Simulation summary

The 15 O atoms (those within 4 Å of the defect) at an O vacancy holding one H (charge +1; as H on metal; the missing O was bonded to 1 In, 1 Ga and 1 Zn; nearest metals Ga at 2.1 Å, Zn at 2.1 Å, In at 2.7 Å, Ga at 2.7 Å and Zn at 3.1 Å) in amorphous In-Ga-Zn oxide (In:Ga:Zn = 1:4:1) was studied in r2SCAN (remark: not checked against measurements; a learned potential made the glass; without the cell's charged background, about 0.2 eV higher per unit of positive charge), where its mean initial-state O 1s binding-energy shift (relative to the same atoms without the defect) equals 0.05 eV.

Within DD-RSH-CAM, a Ce dopant on an In site (Ce_In) in Al7InN8 (Cm, #8) (alloy with an ordered atomic arrangement) (remark: a further charge may be stable; not checked against measurements) is found to have a lowest stable charge of 0.00 e.

Within G0W0@r²SCAN + r²SCAN relaxation energies, a N interstitial (N_i) in rhombohedral AlLaO3 (remark: a lower state may be missing; r2SCAN misplaces the host's 4f levels; the host's gap may be too narrow; not converged with the cell's size; not checked against measurements) is found to have a transition level above valence band (+3/+2) of 1.35 eV and a transition level above valence band (0/-1) of 2.87 eV.

the reaction AlH2(MeCp)* → AlH(MeCp)* + H* on Al-terminated D023-ZrAl3(110) was studied in optB88-vdW//rev-vdW-DF2 (remark: this method puts whole depositions too far uphill), where its reaction energy (each species adsorbed separately) equals 0.25 eV.

An As-on-Ga antisite next to a Ga vacancy defect (As_Ga–Vac_Ga) in cubic AsGa (charge -2, spin 1/2, about Cs symmetry, nucleus: Ga with 4 As at 2.44 to 2.49 Å, 10.07 Å from the atom with the most spin) was studied in r²SCAN on HSE06 geometries, where its net spin on the atom (in its Voronoi cell) equals 0.009 electrons.

Within RPBE//rev-vdW-DF2, the reaction acac* → CH3CCHC(CH3)O* + O* on Al/Cu-terminated θ-CuAl2(101) (acac: acetylacetonate) is found to have an activation barrier from the adsorbed reactant of 1.10 eV.

Within rev-vdW-DF2, the band of the O-H stretch of OH bonded to Hf (one mode per cell) at the reacting site before the step O-H* + O-Hf(OH)3* → (O)2Hf(OH)2* + H2O (earlier: HfCl4 binds at O-H and loses Cl as HCl, then H2O replaces the grafted group's Cl with OH, releasing HCl (three times)) on hydroxylated monoclinic HfO2(-111), with 2.3 terminal OH and 2.3 bridging OH per nm² (1.3 nm² cell) (remark: such values missed their lab check in r2SCAN+rVV10) is found to have a harmonic wavenumber of 3822 cm-1.

Within r2SCAN, Os at the coincidence interface of Cu(111) with β-Si3N4(0001) (one solute atom per 0.50 nm², matched at 9:1 surface cells, rotated by 0°, Si3N4 strained by -0.3% and -0.3%) (remark: this method missed its lab check; an idealized interface, with no sites tried inside the Si3N4; the conductor would break within itself first; the fracture surfaces are metastable; includes a transfer of charge that parted faces wouldn't have) is found to have a Rice-Wang change in the work of separation per solute atom (negative if embrittling) (solute on the Si3N4 fracture surface) of 1.29 eV and a change in the work of separation per area (solute on the Si3N4 fracture surface) of 0.41 J/m².

A Zn atom (neighbours O at 1.89, 1.92, 2.04 and 2.06 Å; nearest metal Zn at 2.51 Å; 1.93 Å from the defect) at an O vacancy (charge +2; the missing O was bonded to 1 Ga and 2 Zn; nearest metals Zn at 1.9 Å, Ga at 2.2 Å, Zn at 2.6 Å, Ga at 3.2 Å and Ga at 3.9 Å) in amorphous gallium zinc oxide with an atomic Ga:Zn ratio of 1:2 was studied in LAK ΔSCF on r²SCAN geometries (remark: not checked against measurements; a learned potential made the glass; includes a lasting rearrangement of the glass; without the cell's charged background, about 0.2 eV higher per unit of positive charge), where its core-level Zn 2p binding-energy shift (relative to its element's mean in the defect-free film) equals 0.53 eV.

Within ωB97M-V/SMD//B3LYP-D4, the transition state in the aqueous cleavage of the Si-Si bond of SiH(OH)2-SiH3 (a cluster model of silicon) by acid hydrolysis with H3O⁺ (3 further explicit waters, etchant at 1 mol/L, direct path with no adduct; at this point: Si-O forms, Si-Si breaks and 3 H transfers) is found to have a Si-Si Wiberg bond order (bond to the leaving group) of 0.25, an intrinsic atomic orbital charge on the central Si of 1.61 e, an intrinsic atomic orbital charge on the leaving Si of -0.25 e and a Si-O Wiberg bond order (forming bond) of 0.63.

Within transition-state theory on r²SCAN+rVV10 with RPBE's prefactor, a single Zr adatom at a densely packed step edge of Ni(100) (remark: this method missed its lab check on barriers; the adatom is metastable, as it's lower once it enters or rearranges the surface) is found to have a rate per path of hopping along the step's foot (25 °C) of 3.6e+07 s⁻¹, a rate per path of hopping along the step's foot (100 °C) of 3.3e+08 s⁻¹, a rate per path of hopping along the step's foot (250 °C) of 4.2e+09 s⁻¹ and a rate per path of hopping along the step's foot (400 °C) of 1.7e+10 s⁻¹.

Within r²SCAN ΔSCF on r²SCAN+rVV10 geometries, a C atom (bonded to O and 2 C, and to O of the surface) of intact adsorbed hexafluoroacetylacetone (enol) on (0001)-oriented wurtzite-phase ZnO, surface-hydroxylated to 5.6 bridging OH groups/nm² (adsorbate coverage of 0.92 per nm²) (remark: not checked against measurements; the slab has an unscreened polarization field; a bond of the surface opens) is found to have a core-level C 1s binding-energy shift (relative to C bonded to O and 2 C in gaseous Hhfac, 1.31, 1.36 and 1.52 Å from its heavy neighbours) of -2.82 eV, an initial-state part of the C 1s shift (relative to C bonded to O and 2 C in gaseous Hhfac, 1.31, 1.36 and 1.52 Å from its heavy neighbours) of -1.77 eV and a final-state (screening) part of the C 1s shift (relative to C bonded to O and 2 C in gaseous Hhfac, 1.31, 1.36 and 1.52 Å from its heavy neighbours) of -1.05 eV.

SiHCl3 adsorbed on a CoSi2(111) slab, Si-terminated and precovered with 4.0 Cp per nm² (surface cell area 1.49 nm²) was studied in r²SCAN+rVV10//rev-vdW-DF2 (remark: the same calculation in rev-vdW-DF2 missed its lab check on clean surfaces; the layer has a lower arrangement that the search missed; the clean surface's cell may differ in width), where its change in adsorption energy from the clean surface (positive if weaker) equals -0.06 eV.

Within PBEsol, diffusive transport of tantalum along the Rh(111)/TiN(111) coincidence interface (TiN terminated by Ti) (coincidence-site match of 16:13 surface cells, θ = 13.9°, TiN strain -0.4%, -0.4%) (remark: the same calculation in r2SCAN missed its lab check; an idealized interface; metastable, as the host can rebuild around the defect) is found to have a segregation energy from its most stable site in bulk Rh (negative if bound) of 0.12 eV.

AlH(CH3)2* → AlH(CH3)* + CH3* on Al/Ni-terminated NiAl(110) with 22.4 Ni/nm² preadsorbed (surface cell area 0.94 nm²) was studied in harmonic transition-state theory on rev-vdW-DF2 (remark: this method missed its lab check on clean surfaces' barriers; the surface itself rearranges), where its log10 of the reaction probability per collision from the gas (300 °C) equals 0.0.

polar o-HfO2 with 6.25% of the cations replaced by Y and 1.56% of the O sites left vacant as compensation (ε = +1% (biaxial), (001) film, Hf30Y2O63 SQS supercell, uniform P reversal, oxygen moving across the cation planes via a Pbcm structure) was studied in r²SCAN+rVV10, where its volume per cation site (at the transition state) equals 33.06 Å³ and its calculated band gap (at the transition state) equals 3.76 eV.

The etch step (*Si)2(*SiBr)SiBr + H(g) → (*Si)(*SiBr)SiHBr + *Si• (H• breaking the Si-Si back bond) on Si(100)-(2×1), with one Br on each dimer atom (1.18 nm² cell) was studied in r²SCAN+rVV10 (remark: this method missed its lab check on barriers; semilocal DFT tends to lower or remove radicals' barriers; the saddle may be that of another motion), where its activation barrier (from the adsorbed state) equals 0.03 eV, its transition-state energy (relative to the separated reactants) equals -0.06 eV, its reverse barrier equals 0.73 eV and its overall barrier (largest rise from any state to a later one) equals 0.03 eV.

Within r²SCAN+rVV10 on r²SCAN geometries, the recoil ejection of F from the surface of bare buckled-dimer Ge(100)-p(2×2) + F (7.8 nm⁻²) (outermost F coordinated to 1 Ge of the surface, kicked straight out along the normal, lateral cell area 1.28 nm², 0 K) (remark: the same calculation in r2SCAN missed its lab check on differences between elements' cohesive energies) is found to have a frozen-atom removal energy (to take neutral F far away with every atom frozen) of 5.01 eV.

Within r2SCAN, wurtzite AlN with 8.33% Zn and 8.33% Ti on the cation sublattice ((0001) epitaxial film, -2% biaxial strain, alloy modeled by one Al40Zn4Ti4N48 SQS, polarization reversal of 48 formula units along the lowest path found without constraints) (remark: not checked against measurements) is found to have a switching barrier of 84.9 meV per formula unit.

Within r²SCAN + Kubo-Greenwood on PBEsol geometries, non-crystalline Co65Ta35 (melt-quenched, FM initial guess, clamped nuclei, spin channels combined in parallel) (remark: the same calculation in PBEsol missed its lab check on glasses; spin mixing could raise it; from only two cells; some moments ended antiparallel, which may not be the lowest order; this functional tends to overestimate metals' moments; a learned potential made the glass) is found to have a residual resistivity of 171 μΩ cm.

An O atom (neighbours Zn at 1.89 Å (which has 3 O), In at 2.11 Å (5 O), In at 2.17 Å (5 O); 2.7 Å from the defect) at an O vacancy (charge 0; the missing O was bonded to 2 Ga and 1 Zn; nearest metals Ga at 1.4 Å, Ga at 1.6 Å, Zn at 2.2 Å, Ga at 3.3 Å and In at 3.3 Å) in a-InGaZnO4 at a low density of 5.24 g/cm³ (1 eV line broadening, absolute energy scale set by the measured peak of ZnO) was studied in r²SCAN with half a core hole (remark: such values missed their lab check; a learned potential made the glass), where its onset of the O K-edge absorption (where the cross-section reaches 0.25 Mb) equals 531.28 eV, its centroid of the O K-edge absorption (over 528 to 548 eV) equals 538.25 eV, its peak energy of the O K-edge absorption (1st of 3 peaks) equals 533.3 eV, its peak energy of the O K-edge absorption (2nd of 3 peaks) equals 536.4 eV and its peak energy of the O K-edge absorption (3rd of 3 peaks) equals 545.1 eV.

An O atom (bonded to 3 In; 3.17 Å from the defect) at an O vacancy holding one H (charge -1; as H on metal; the missing O was bonded to 2 In, 1 Ga and 1 Zn; nearest metals Ga at 2.1 Å, In at 2.1 Å, Zn at 2.5 Å, In at 2.5 Å and In at 3.6 Å) in amorphous In-Ga-Zn oxide (In:Ga:Zn = 3:2:1) was studied in r2SCAN (remark: not checked against measurements; a learned potential made the glass; metals trap two of the electrons, and in HSE06 such forms are almost never as stable as charge +1; includes a lasting rearrangement of the glass; without the cell's charged background, about 0.2 eV higher per unit of positive charge; with the core hole its sign may differ), where its initial-state O 1s binding-energy shift (relative to its element's mean in the defect-free film) equals -0.71 eV and its initial-state O 1s binding-energy shift (relative to the same atom without the defect) equals -0.19 eV.

Within B2GP-PLYP-D3(BJ)//ωB97X-D3(BJ), the gas-phase dissociative electron attachment e⁻ + As(SMe)3 → As(SMe)2 + SMe⁻ (remark: not checked against measurements) is found to have a thermochemical threshold energy at 0 K of 0.73 eV.

Within PBEsol ΔSCF on r²SCAN+rVV10 geometries, a surface Al atom (bonded to 3 N; 2.0 Å below the adsorbate-free surface's top heavy atom) beside intact adsorbed SiH2Cl2 on AlN(0001) with a 3:4 ratio of adsorbed F to top-layer Al (adsorbate coverage of 1.00 per nm²) (remark: its lab check passed, but had no case like this; the slab has an unscreened polarization field; the slab's own field lowers the top's lines by roughly 0.55 eV against the substrate's; at best metastable, as a reacted form is lower; a bond of the surface opens) is found to have a core-level Al 2p3/2 binding-energy shift (relative to the substrate's own line) of 0.68 eV.

Within LAK on r²SCAN geometries, an O atom (bonded to 3 Ga at 1.82 to 2.08 Å) in amorphous indium gallium zinc oxide with an atomic ratio of In:Ga:Zn = 1:2:1 (quenched structure 6, no defects) (remark: such values missed their lab check; a learned potential made the glass) is found to have a quadrupole coupling C_Q of ¹⁷O of 4.70 MHz.

Al on Si's site next to As on Si's site in alpha-quartz SiO2 (P3221) (in its lowest form at each charge) was studied in DD-r²SCAN (remark: its two charges lie on unlike sites or axes; not checked against measurements), where its transition level above valence band (+1/0) equals 2.13 eV, its pressure coefficient of the transition level's height above the valence band (+1/0) equals 13 meV/GPa and its pressure coefficient of the transition level's depth below the conduction band (+1/0) equals 116 meV/GPa.

Within harmonic transition-state theory on optB88-vdW//rev-vdW-DF2, the reaction Ni(Me-amd)2* → Ni(CH3NC(CH3)NCH2)(Me-amd)* + H* on Ni/Si-terminated NiSi(111) precovered with 7.8 Ni per nm² (1.54 nm² cell, Me-amd: N,N'-dimethylacetamidinate) (remark: the same calculation in rev-vdW-DF2 missed its lab check on clean surfaces' barriers; the surface itself rearranges; may be too fast, as any rise to the separated fragments isn't counted) is found to have a log10 of the forward rate constant in s⁻¹ (200 °C) of 2.3, a log10 of the forward rate constant in s⁻¹ (300 °C) of 3.8, a log10 of the forward rate constant in s⁻¹ (400 °C) of 4.9 and a log10 of the reaction probability per collision from the gas (300 °C) of 0.0.

Within G0W0@ωB97X-D3(BJ)//ωB97X-D3(BJ), gaseous SnH(OMe)2 (name: hydridodimethoxotin) (remark: not checked against measurements) is found to have a binding energy of occupied level 1 (counted from the highest, with levels of like energy grouped) of 8.6 eV, a binding energy of occupied level 2 (counted from the highest, with levels of like energy grouped) of 10.2 eV, a binding energy of occupied level 3 (counted from the highest, with levels of like energy grouped) of 10.7 eV, a binding energy of occupied level 4 (counted from the highest, with levels of like energy grouped) of 11.0 eV, a binding energy of occupied level 5 (counted from the highest, with levels of like energy grouped) of 11.4 eV and a binding energy of occupied level 6 (counted from the highest, with levels of like energy grouped) of 11.9 eV.

Within r²SCAN on HSE06 geometries, a Mo dopant on a Si site (Mo_Si) in 3C-CSi (3C, charge state +1, spin-1/2, near-D2d point group) is found to have a net spin on all the C atoms of 0.09 electrons, a net spin on all the Mo atoms of 0.77 electrons and a net spin on all the Si atoms of 0.15 electrons.

Within harmonic transition-state theory on optB88-vdW//rev-vdW-DF2, the surface reaction WOCl4* → WCl4* + O* on silicon-terminated tetragonal WSi2(112) precovered with 4.8 CH3/nm² (surface cell area 1.24 nm²) (remark: the same calculation in rev-vdW-DF2 missed its lab check on clean surfaces' barriers; includes a transfer of charge that depends on the cell, and is probably overstated; may be too fast, as any rise to the separated fragments isn't counted) is found to have a log10 of the forward rate constant in s⁻¹ (200 °C) of -2.5, a log10 of the forward rate constant in s⁻¹ (300 °C) of -0.1 and a log10 of the forward rate constant in s⁻¹ (400 °C) of 1.7.

A Hf atom (bonded to 6 O at 2.02 to 2.34 Å; 2.1 Å from the defect's centre; 6.3 Å into the orthorhombic Hf0.5Zr0.5O2 from the interface) at an O vacancy (charge -2; 5.9 Å into the orthorhombic Hf0.5Zr0.5O2 from the interface) in a stack of interface model of orthorhombic Hf0.5Zr0.5O2(100) on a-SiO2 was studied in r²SCAN ΔSCF on HSE06 geometries (remark: atoms' shifts narrowly missed their lab check; one small model of the interface; the alloy is an ordered stand-in; the frozen core made Hf's shifts 21% too large in test molecules), where its core-level Hf 4f binding-energy shift (relative to the mean line inside the orthorhombic Hf0.5Zr0.5O2 without the defect) equals -1.09 eV.

Within optB88-vdW on rev-vdW-DF2 geometries, an ordered monolayer of the thiol C18H38S (R-SH → RS* + ½ H2, R = octadecyl) on bare Al(111) (4.15 molecules per nm², 2 per cell) (remark: this kind of calculation missed its lab check; such changes were mostly too negative; noisy by about 0.05 eV; a thicker slab binds a little more weakly) is found to have a change in work function on coating of -0.90 eV.